At the r2SCAN+U shifted to the HSE06 gap level, Sn2CeLiBr8 (P2/m, monoclinic) shows a photon energy at which the direct absorption coefficient reaches 1 μm⁻¹ of 3.72 eV, a theoretical onset energy in excess of the band gap E_g of 0.33 eV, a photon energy at which the direct absorption coefficient reaches 10 μm⁻¹ of 4.49 eV, an α_direct at λ = 589 nm of 0.00 per μm and an ideal solar cell efficiency η (thickness L = 0.5 μm, direct absorption) of 0.6 %.
At the r²SCAN level, the 193Ir Mössbauer spectrum of La4Ir8P7 (P21/m) shows a mean IS (vs. metallic Ir) of -0.32 mm/s.
According to r²SCAN, YPd2Sn (P21/m) has a ħω_p (intraband, unscreened) of 4.55 eV, a lowest principal unscreened plasma frequency of 4.19 eV, an energy of the lowest-lying plasmon of 12.79 eV, a plasmonic quality factor −ε_1/ε_2 at 633 nm of 0.48, a solar-weighted absorptance of an optically thick sample of 44 % and a T_vis of a 10 nm film of 46 %.
At the r²SCAN level, Ir3MnHf4 (I4/mmm, tetragonal) shows an ε_2^inter(3 eV) of 15 and an ε_2^inter(5 eV) of 12.
At the r²SCAN level, CuNi6Nb (P-6m2, hexagonal) shows a magnitude of the Cu quadrupole coupling constant of 5.59 MHz and a highest-frequency Cu NQR line of 2.80 MHz.
At the r²SCAN level, MoSr2O5 (P1, triclinic) shows an elastic stiffness C11 of 108 GPa, an elastic stiffness C12 of 39.8 GPa, an elastic stiffness C13 of 38.7 GPa, an elastic stiffness C22 of 68.5 GPa, an elastic stiffness C23 of 46.9 GPa and an elastic stiffness C33 of 104 GPa.
At the r²SCAN level, Co6NiPd (C2/m) shows a ⟨V_Bader⟩(Co) of 10.8 Å³, a ⟨V_Bader⟩(Ni) of 11.1 Å³ and a ⟨V_Bader⟩(Pd) of 15.0 Å³.
According to HSE06, α-Bi2Mg3 has a theoretical smallest valence-to-conduction band separation at the same k-point of 0.37 eV and a theoretical band gap with SOC of 0.00 eV. Measurements on Bi2Mg3 (amorphous) find an optical gap of 0.42 eV (film, annealed at 200 K, 40.4 at.% Bi, optical absorption).
At the r²SCAN level, NiHf4Si (I422, tetragonal) shows a theoretical E_g of 0.00 eV.
According to r2SCAN+rVV10, MgCs2S2 (Ibam, orthorhombic) has a V_zz at the Cs nucleus of -5.49 ×10²¹ V/m², a Cs quadrupolar asymmetry parameter η_Q of 0.34, a magnitude of the Cs quadrupole coupling constant of 0.455 MHz, a highest-frequency Cs NQR line of 0.096 MHz, a V_zz at the Mg nucleus of -0.87 ×10²¹ V/m² and a Mg quadrupolar asymmetry parameter η_Q of 0.01.
According to r²SCAN, VBO4 (I-4, tetragonal) has an average partial charge on vanadium by Bader partitioning of 2.35 e, an average partial charge on boron by Bader partitioning of 2.46 e and an average partial charge on oxygen by Bader partitioning of -1.20 e.
At the HSE06 level, BaSr2B2O6 (C2/m, monoclinic) shows a theoretical smallest valence-to-conduction band separation at the same k-point of 4.68 eV and a theoretical band gap with SOC of 4.69 eV.